{"compound": "the product complex of the gas-phase abstraction MoCl4 + SiH3 → MoCl3 + SiH3Cl", "system": "quartet", "method": "ωB97X-D3(BJ)", "ΔS with respect to the free reactants at 298 K and 1 bar [J/(mol K)]": -117.7, "net charge of the first reactant fragment from Hirshfeld population analysis [e]": -0.16, "α minus β electron population on the first reactant's atoms": 2.98}
{"compound": "gas-phase adduct of BBr₃ with N₂H₄ preceding protonolysis to BBr₂NHNH₂ and HBr", "system": "spin singlet", "method": "ωB97X-D3(BJ)", "ΔS with respect to the free reactants at 298 K and 1 bar [J/(mol K)]": -166.7, "net charge of the first reactant fragment from Hirshfeld population analysis [e]": -0.39}
{"compound": "gas-phase Ti(CH₃)Cl₃ + AlH₃ ligand-exchange product complex before dissociation into TiH(CH₃)Cl₂ and AlH₂Cl", "system": "spin singlet", "method": "ωB97X-D3(BJ)", "ΔS with respect to the free reactants at 298 K and 1 bar [J/(mol K)]": -139.7, "d(Ti–Al) of the additional bond between the reactants [angstrom]": 2.73, "Mayer bond order of the additional Ti–Al bond between the two reactants": 0.46, "d(Ti–H) of the additional bond between the reactants [angstrom]": 1.85, "Mayer bond order of the additional Ti–H bond between the two reactants": 0.46, "net charge of the first reactant fragment from Hirshfeld population analysis [e]": -0.10}
{"compound": "gas-phase RhCl(CO)₂ + Si₂H₆ ligand-exchange product complex before dissociation into RhH(CO)₂ and SiH₃SiH₂Cl", "system": "spin singlet", "method": "ωB97X-D3(BJ)", "ΔS with respect to the free reactants at 298 K and 1 bar [J/(mol K)]": -162.7, "Rh···Si separation in the shorter of the additional bonds joining the reactants [angstrom]": 2.26, "bond order (Mayer) of the shorter extra rhodium–silicon bond joining the two reactants": 0.93, "Rh···Si separation in the longer of the additional bonds joining the reactants [angstrom]": 2.35, "Rh–Si Mayer bond order (longer extra bond linking the reactants)": 0.81, "net charge of the first reactant fragment from Hirshfeld population analysis [e]": 0.09}
{"compound": "intermediate formed when N₂H₄ oxidatively adds to Pt(CH₃)₂ in the gas phase to afford Pt(CH₃)₂(NH₂)₂", "system": "2S+1 = 1, both reactant-side and product-side bonds present", "method": "ωB97X-D3(BJ)", "ΔS with respect to the free reactants at 298 K and 1 bar [J/(mol K)]": -158.4, "net charge of the first reactant fragment from Hirshfeld population analysis [e]": -0.29}
{"compound": "gas-phase complex formed between Si(OCH₃)₃(CH₂CH₂CH₃) and cyclic OSiH₂OSiH₂ before they react to yield Si(OCH₃)₂(CH₂CH₂CH₃)(OSiH₂OSiH₂OCH₃)", "system": "singlet; second reactant: a molecular model of a siloxane ring of two Si; surface modeled: silica", "method": "ωB97X-D3(BJ)", "ΔS with respect to the free reactants at 298 K and 1 bar [J/(mol K)]": -173.1, "net charge of the first reactant fragment from Hirshfeld population analysis [e]": 0.18}
{"compound": "an intermediate of the gas-phase protolysis TaBr5 + N2H4 → Ta(NH2NH)Br4 + HBr", "system": "singlet, whose only reacting bonds are the old H-N and the new Ta-N", "method": "ωB97X-D3(BJ)", "ΔS with respect to the free reactants at 298 K and 1 bar [J/(mol K)]": -169.3, "d(Br–H) of the additional bond between the reactants [angstrom]": 2.13, "Mayer bond order of the additional Br–H bond between the two reactants": 0.28, "net charge of the first reactant fragment from Hirshfeld population analysis [e]": -0.34}
{"compound": "pre-reaction complex of the gas-phase protolysis TiI₄ + (CH₃)₃CNH₂ → Ti((CH₃)₃CNH)I3 + HI", "system": "spin singlet", "method": "ωB97X-D3(BJ)", "ΔS with respect to the free reactants at 298 K and 1 bar [J/(mol K)]": -174.0, "net charge of the first reactant fragment from Hirshfeld population analysis [e]": -0.27}
{"compound": "gas-phase PtF₆ + AlH₃ ligand-exchange product complex before dissociation into PtHF₅ and AlH₂F", "system": "spin triplet", "method": "ωB97X-D3(BJ)", "ΔS with respect to the free reactants at 298 K and 1 bar [J/(mol K)]": -112.7, "F···Al separation in the shorter of the additional bonds joining the reactants [angstrom]": 1.75, "bond order (Mayer) of the shorter extra fluorine–aluminum bond joining the two reactants": 0.79, "F···Al separation in the longer of the additional bonds joining the reactants [angstrom]": 1.92, "F–Al Mayer bond order (longer extra bond linking the reactants)": 0.49, "net charge of the first reactant fragment from Hirshfeld population analysis [e]": -0.48}
{"compound": "an intermediate of the gas-phase ligand exchange RhCl(CO)2 + BH3 → RhH(CO)2 + BH2Cl", "system": "singlet, with both the old and the new bonds", "method": "ωB97X-D3(BJ)", "ΔS with respect to the free reactants at 298 K and 1 bar [J/(mol K)]": -153.4, "d(Rh–B) of the additional bond between the reactants [angstrom]": 2.43, "Mayer bond order of the additional Rh–B bond between the two reactants": 0.20, "net charge of the first reactant fragment from Hirshfeld population analysis [e]": 0.21}
{"compound": "prereaction complex for the ligand exchange Rh(CH₂CHCH₂)(CO)₂(g) + Al(CH₃)₃(g) → Rh(CH₃)(CO)₂(g) + Al(CH₂CHCH₂)(CH₃)₂(g)", "system": "spin singlet", "method": "ωB97X-D3(BJ)", "ΔS with respect to the free reactants at 298 K and 1 bar [J/(mol K)]": -186.6, "d(Rh–Al) of the additional bond between the reactants [angstrom]": 2.65, "Mayer bond order of the additional Rh–Al bond between the two reactants": 0.21, "net charge of the first reactant fragment from Hirshfeld population analysis [e]": 0.32}
{"compound": "gas-phase TaF₅ + AlH(CH₃)₂ ligand-exchange product complex before dissociation into TaHF₄ and Al(CH₃)₂F", "system": "spin singlet", "method": "ωB97X-D3(BJ)", "ΔS with respect to the free reactants at 298 K and 1 bar [J/(mol K)]": -173.3, "d(F–Al) of the additional bond between the reactants [angstrom]": 1.84, "Mayer bond order of the additional F–Al bond between the two reactants": 0.55, "net charge of the first reactant fragment from Hirshfeld population analysis [e]": -0.08}
{"compound": "the reactant complex of the gas-phase oxidative addition Ru(C2H5)Cp(CO) + Si2H6 → Ru(C2H5)(SiH3)2Cp(CO)", "system": "singlet", "method": "ωB97X-D3(BJ)", "ΔS with respect to the free reactants at 298 K and 1 bar [J/(mol K)]": -169.1, "d(Ru–H) of the additional bond between the reactants [angstrom]": 1.60, "Mayer bond order of the additional Ru–H bond between the two reactants": 0.61, "net charge of the first reactant fragment from Hirshfeld population analysis [e]": 0.17}
{"compound": "product complex of the gas-phase silylation Ru(acac)2(CO)2 + Si2H6 → Ru(SiH3)(acac)(CO)2 + SiH3OC(CH3)(CHC(CH3)(O))", "system": "singlet; acac: acetylacetonate", "method": "ωB97X-D3(BJ)", "ΔS with respect to the free reactants at 298 K and 1 bar [J/(mol K)]": -167.6, "net charge of the first reactant fragment from Hirshfeld population analysis [e]": 0.02}
{"compound": "an intermediate of the gas-phase oxidative addition Ir(acac)(CO) + CH4 → IrH(acac)(CH3)(CO)", "system": "singlet, with both the old and the new bonds; acac: acetylacetonate", "method": "ωB97X-D3(BJ)", "ΔS with respect to the free reactants at 298 K and 1 bar [J/(mol K)]": -130.7, "net charge of the first reactant fragment from Hirshfeld population analysis [e]": -0.12}
{"compound": "prereaction complex for the ligand exchange MoO₂I₂(g) + AlH₃(g) → MoH(O)₂I(g) + AlH₂I(g)", "system": "spin singlet", "method": "ωB97X-D3(BJ)", "ΔS with respect to the free reactants at 298 K and 1 bar [J/(mol K)]": -154.5, "d(Mo–Al) of the additional bond between the reactants [angstrom]": 2.84, "Mayer bond order of the additional Mo–Al bond between the two reactants": 0.22, "d(O–Al) of the additional bond between the reactants [angstrom]": 1.91, "Mayer bond order of the additional O–Al bond between the two reactants": 0.56, "net charge of the first reactant fragment from Hirshfeld population analysis [e]": 0.13}